Simulation summary

Crystal & Symmetry & Case & Functional & Remark & Result \\
\hline
AuCu & P4/mmm, #123 & (100) APB, one half-crystal displaced by 1/2[011] relative to the other & PBEsol on r²SCAN geometries & the same calculation in r2SCAN missed its lab check & fault energy 74.4 mJ/m² \\
zinc-blende gallium(III) phosphide & F-43m, #216 & gallium-site manganese (Mn_Ga), lowest-energy configuration for each charge state & HSE06 & it may have changed its form; not checked against measurements & transition level above the valence band top at -1% strain under uniaxial stress along [110] in the most favourable orientation (0/-1) 0.227 eV \\
fluorite calcium fluoride & - & vacancy-hydrogen pair (V_Ca–H_i), charge -1, atom: F with 3 Ca at 2.25 Å, 2.6 Å from the defect & PBEsol ΔSCF on r²SCAN geometries & such values missed their lab check, which had only other elements & core-level F 1s binding-energy shift (relative to the perfect crystal) -1.20 eV \\
amorphous Si40O40N18C10H14 cell representing SiOCN with 11 at.% H & - & one Ne atom & r²SCAN on r²SCAN+rVV10 geometries & not checked against measurements; the glass is a bond-switching model & solution energy at the lowest site (from the free gas, negative if bound, median over 5 cells) -0.06 eV \\
F(O) substitutional point defect at the 180° domain wall with (100) wall plane in FE orthorhombic Pca2_1 HfO2 & - & with the tetragonal pattern reversed and the polar layers in register, charge +1, defect at (0.25, 0.75, 0.25) of the non-polar parent's cell, 3-fold O site, one defect per 51 Å² of wall & r²SCAN+rVV10 & not checked against measurements; uncorrected for its images' field, which can attract the wall & size of its energy difference between the two domains 0.000 eV \\
monoclinic (P21/c) ZrO2 with Al on 6.25% of the cation sites, Sc on 6.25% of the cation sites and compensating vacancies on 3.12% of the O sites & - & stress-free, one quasi-random Zr28Al2Sc2O62 cell & HSE06 on r²SCAN+rVV10 geometries & not checked against measurements & calculated band gap (counting any defect levels) 5.08 eV \\
uncovered (110) face of tungsten & - & C atom (in C6H17N3Si; bonded to 2 H and N, and to 3 W of the surface) of reacted SiH(NMe2)3 (split into C6H18N3Si (on W) and H (on W)), surface concentration Γ = 0.88 nm⁻² & r²SCAN ΔSCF on r²SCAN+rVV10 geometries & not checked against measurements; other products may be lower & core-level C 1s binding-energy shift (relative to C bonded to 3 H and N in gaseous SiH(NMe2)3, after adding the adsorbate-free surface's work function) -0.78 eV; initial-state part of the C 1s shift (relative to C bonded to 3 H and N in gaseous SiH(NMe2)3, after adding the adsorbate-free surface's work function) 2.69 eV; final-state (screening) part of the C 1s shift (relative to C bonded to 3 H and N in gaseous SiH(NMe2)3, after adding the adsorbate-free surface's work function) -3.47 eV \\
InP & F-43m & slip by 1/2[1-10] on (111), in the shuffle set, under 3% tensile strain along the plane's normal, counting the work against that constant stress & LDA on r²SCAN geometries & not checked against measurements & unstable stacking fault energy (relaxed only along the normal) 951 mJ/m² \\
wurtzite GaN & P63mc & Ti on Ga's site, in its lowest form at each charge & DD-r²SCAN & not checked against measurements & lowest principal value of the elastic dipole (positive if it expands the crystal) (charge +1, Fermi level at the valence band top) -0.7 eV; middle principal value of the elastic dipole (positive if it expands the crystal) (charge +1, Fermi level at the valence band top) 4.1 eV; highest principal value of the elastic dipole (positive if it expands the crystal) (charge +1, Fermi level at the valence band top) 4.1 eV \\
H/Ge(110) at a coverage of one H on every top-layer Ge atom & - & etch step (*Ge)(*GeH)2GeH + HCl(g) → (*Ge)(*GeH)2GeCl + H2(g) (HCl replacing H), 1.36 nm² supercell & HSE06-D3(BJ)//r²SCAN+rVV10 & not checked against measurements & adsorption energy before reaction (negative if bound) -0.18 eV; reaction energy (from the separated reactants to the separated products) -0.69 eV \\
gaseous La(iPrCp) & - & name: (isopropylcyclopentadienyl)lanthanum & B2GP-PLYP-D3(BJ)//ωB97X-D3(BJ) & a ground state's spin is unsure & electronic energy of the triplet relative to the singlet 0.08 eV \\
gaseous MoFCl3 & - & name: trichlorofluoromolybdenum & binary-encounter-Bethe (BEB) theory on Hartree-Fock orbitals with an ωB97M-V threshold & not checked against measurements; Hartree-Fock's electronic state may differ from DFT's & peak total electron-impact ionization cross section 13.5 Å²; electron energy at the peak of the ionization cross section 79 eV \\
alpha-quartz silicon dioxide & - & carbon-hafnium pair (C_Si–Hf_Si), C1 geometry, q = 0 & HSE06 at r²SCAN's lattice & the structure may be metastable in r2SCAN & mean distance from C to 3 O neighbours (for the defect's C) 1.375 Å \\
AlBr* on Mo(111) & - & - & r²SCAN+rVV10//rev-vdW-DF2 & the same calculation in rev-vdW-DF2 missed its lab check on binding energies; some starts fell apart, so it may be short-lived & harmonic free energy of adsorption at 10 Pa (200 °C) -3.04 eV; harmonic free energy of adsorption at 10 Pa (300 °C) -2.80 eV; harmonic free energy of adsorption at 10 Pa (400 °C) -2.55 eV \\
bare TiN(100) & - & reaction Ru(PhEt)(Et-chd) → Ru(PhEt)* + Et-chd* (Ru(PhEt)(Et-chd) = (1-ethyl-1,4-cyclohexadiene)(ethylbenzene)ruthenium) at a full inhibitor layer of 3-hexyne (bound by hexyne → C6H9* + ½ H2; 2.8 per nm²), less one molecule per cell,, 1.78 nm² cell & rev-vdW-DF2//r²SCAN+rVV10 & not checked against measurements & reaction energy (from the separated reactants to the adsorbed products) -1.08 eV \\
Al(CH3)3Cl* on Rh(111) & - & - & rev-vdW-DF2 & a pose with a barely broken bond is lower; some starts fell apart, so it may be short-lived & shortest bond from adsorbate C to surface Rh 2.09 Å; shortest bond from adsorbate Cl to surface Rh 2.50 Å; longest Al-C bond length within the adsorbate 2.48 Å; Al-Cl bond length within the adsorbate 2.25 Å \\
ferroelectric lithium tantalate & R3c, #161 & lithium-site titanium (Ti_Li) & r2SCAN & - & distance from the Ti atom to its nearest neighbour, O (charge -1) 2.07 Å; displacement of the Ti atom from the lattice site (charge -1) 0.39 Å \\
6-atom Cu cluster on the bare TiC(100) surface & - & lowest-energy isomer identified, without surface reaction & r²SCAN+rVV10 & this method missed its lab check & binding energy per atom against isolated adatoms (positive if bound) 0.81 eV; energy to detach one atom as an isolated adatom 1.19 eV; energy per atom relative to the bulk metal 0.71 eV; binding energy per atom against free atoms (positive if bound) 3.42 eV; energy to split into adsorbed clusters of 4 and 2 atoms 1.12 eV; energy to split into adsorbed clusters of 3 and 3 atoms 1.24 eV \\
O2 interstitial in amorphous In-Ga oxide with a cation ratio of In:Ga = 2:1 & - & at a site beside a void where it rests at charge 0 as a triplet O2 molecule, with O bonded to Ga at 2.33 Å, and O bonded to In at 2.41 Å & HSE06 & a learned potential made the glass; not checked against measurements, and a related check on crystals missed; one site in one model; includes a lasting rearrangement of the glass & effective correlation energy U 0.99 eV \\
gas-phase reaction CoCl2 → CoCl + Cl & - & - & a collision-limit estimate on r²SCAN-D4//PBE0-D3(BJ) with Lindemann falloff & not checked against measurements & log10 of an upper bound on the rate constant in s⁻¹ (300 °C, in 100 Pa of N2) -27.3 \\
subsurface C_i in PtSi(011) (Si termination) & - & axes b < a < c, 1.3 C atoms/nm², most stable site 2.37 to 4.73 Å deep & BEEF-vdW on rescaled rev-vdW-DF2 geometries & the same calculation in rev-vdW-DF2 missed its lab check on pure metals & absorption energy (C taken from gaseous CH4 minus 2 H2, negative if exothermic) 4.23 eV; energy relative to C on the surface 0.87 eV \\
Pca2₁ HfO2 with 6.25% Er on cation sites, compensated by vacancies on 1.56% of O sites & - & (111) film, 0% biaxial strain, Hf30Er2O63 SQS cell, single domain, axis 1 = long axis, axis 3 ∥ P (fluorite reference) & PBEsol & not checked against measurements & piezoelectric constant e33 -1.19 C/m²; piezoelectric constant e31 -1.29 C/m²; piezoelectric constant e32 -1.30 C/m²; piezoelectric constant e15 -0.18 C/m²; piezoelectric constant e24 0.66 C/m² \\
an isolated pair of neutral Be and La atoms & - & lowest electronic state found & scalar-relativistic r²SCAN & - & energy of the next electron configuration found above the lowest (0.4 Å apart) 0.52 eV; energy of the next electron configuration found above the lowest (0.45 Å apart) 0.34 eV; energy of the next electron configuration found above the lowest (0.5 Å apart) 0.03 eV; energy of the next electron configuration found above the lowest (0.6 Å apart) 0.67 eV; energy of the next electron configuration found above the lowest (0.9 Å apart) 0.95 eV; energy of the next electron configuration found above the lowest (1 Å apart) 0.67 eV \\
P21/c Hf0.5Zr0.5O2 with 6.25% of the cations replaced by La and 6.25% by Ta & - & in-plane lattice fixed to the polar phase's (001) plane at 0% biaxial strain, most stable orientation of this phase, one Hf14Zr14La2Ta2O64 special quasirandom structure & r²SCAN+rVV10 & - & effective coordination number of La 6.6; mean bond length of La 2.350 Å; effective coordination number of Hf 6.6; mean bond length of Hf 2.128 Å; effective coordination number of Zr 6.7; mean bond length of Zr 2.142 Å \\
substrate-free ZrO2 film with a thickness of 8 cation layers, cut parallel to the (001) plane of the polar Pca21 crystal & - & polar axis ∥ c, bare, relaxed in-plane cell, as-cut areas, +/− faces defined by as-cut P & r²SCAN on r²SCAN+rVV10 geometries & not checked against measurements & energy of the crystal that it was cut from relative to the bulk monoclinic (P21/c) phase 50.0 meV per cation \\
bare Ru(0001) & - & reaction Ta(NMe2)5 → Ta(NMe2)4* + NMe2* (Ta(NMe2)5 = pentakis(dimethylamido)tantalum) at a full inhibitor layer of (dimethylamino)trimethylsilane (bound by SiMe3(NMe2) → SiC5H14N* + ½ H2; 1.9 per nm²), 1.57 nm² cell & rev-vdW-DF2//r²SCAN+rVV10 & not checked against measurements; a product has no bond to the surface, and might desorb; the inhibitors move aside, over an unknown barrier & reaction energy (from the separated reactants to the adsorbed products) 0.54 eV \\
the gas-phase dissociation MoO2Cl(OiPr) → MoOCl(OiPr) + O & - & - & B2GP-PLYP-D3(BJ)//ωB97X-D3(BJ) & not checked against measurements & bond dissociation energy at 0 K 6.66 eV \\
F(O) substitutional point defect at the 180° domain wall with (100) wall plane in FE orthorhombic Pca2_1 Hf0.5Zr0.5O2 & - & with the tetragonal pattern reversed and the polar layers in register, cations ordered in planes that alternate along c, charge +1, defect at (0.25, 0.75, 0.25) of the non-polar parent's cell, 3-fold O site, one defect per 51 Å² of wall & HSE06 on r²SCAN+rVV10 geometries & not checked against measurements; uncorrected for its images' field, which can attract the wall & binding energy to the wall (positive if they attract) 0.320 eV; size of its energy difference between the two domains 0.006 eV \\
gaseous AsH(SiH3) & - & name: hydrido(silyl)arsenic & B2GP-PLYP-D3(BJ)//ωB97X-D3(BJ) & not checked against measurements & vertical ionization energy 9.01 eV; adiabatic ionization energy (the cation is rearranged) 8.02 eV; vertical electron affinity 1.52 eV; adiabatic electron affinity 1.66 eV; anion vertical detachment energy 1.79 eV \\
gaseous Ir(EtCp)(chd) & - & 10 Pa in 100 Pa of N2, chd: 1,3-cyclohexadiene & unimolecular rate theory on ωB97M-V//PBE0-D3(BJ) & this method missed its lab check on main-group rates; faster routes may be missing & log10 of an upper bound on the total one-step unimolecular decomposition rate in s⁻¹ (100 °C) -29.0; log10 of an upper bound on the total one-step unimolecular decomposition rate in s⁻¹ (200 °C) -18.7; log10 of an upper bound on the total one-step unimolecular decomposition rate in s⁻¹ (300 °C) -12.1; log10 of an upper bound on the total one-step unimolecular decomposition rate in s⁻¹ (400 °C) -7.4; temperature at which an upper bound on the total one-step unimolecular decomposition rate reaches 0.01 s⁻¹ 570 °C \\
non-crystalline In-Zn oxide of metal composition In:Zn = 1:3 & - & O atom (bonded to 4 Zn at 1.92 to 2.17 Å), defect-free, melt-quenched sample 1 & r²SCAN with semicore states & such values missed their lab check; a learned potential made the glass & quadrupole coupling C_Q of ¹⁷O -2.15 MHz \\
otherwise clean Si(001)-2x1 strained in plane by −3.0% & - & reaction SiH2Cl* → SiHCl* + H* (decomposition of an adsorbed fragment; the group's H moves to a surface Si atom that is two bonds from its site, and its Si atom bonds to a surface Si atom that is two bonds from its site) at the two atoms of one dimer (Si-SiH2Cl and Si-Cl), surface cell area 2.22 nm² & rev-vdW-DF2//r²SCAN+rVV10 & not checked against measurements; a state with two lone dangling bonds may have a lower, spin-polarized form & reaction energy -0.40 eV \\